{"compound": "Na₃SbS₄", "space_group": "#215", "method": "LDA+SOC", "mean electron mass [m_e]": 0.37}
{"compound": "CaAl₂O₄", "space_group": "#227", "method": "r2SCAN+D3(BJ)", "mean electron mass [m_e]": 0.38}
{"compound": "Ru₄As₆BiP", "space_group": "#8", "method": "HSE06", "mean electron mass [m_e]": 0.61}
{"compound": "ordered SrAl₂Te₂.₅Se₁.₅", "space_group": "#1", "method": "mTASK", "mean electron mass [m_e]": 0.39}
{"compound": "Ag2HgSiTe2Se2", "space_group": "Pc", "method": "TASK", "mean electron mass [m_e]": 0.14}
{"compound": "NaCuHgSiS4", "space_group": "I-4", "method": "HISS", "mean electron mass [m_e]": 0.25}
{"compound": "BaCa₅HfO₈", "space_group": "#71", "method": "HLE17", "mean electron mass [m_e]": 0.86}
{"compound": "CaBiO2I", "space_group": "Cmcm", "method": "MS1", "mean electron mass [m_e]": 0.58}
{"compound": "KAgCdSe₂", "space_group": "#13", "method": "PBEsol", "mean electron mass [m_e]": 0.29}
{"compound": "NaGaSe₂", "space_group": "#166", "method": "r²SCAN", "mean electron mass [m_e]": 0.34}
{"compound": "ordered Cs₂NaP₀.₅As₀.₅", "space_group": "#187", "method": "LDA", "mean electron mass [m_e]": 0.16}
{"compound": "MgGeAs₂", "space_group": "#33", "method": "r²SCAN", "mean electron mass [m_e]": 0.40}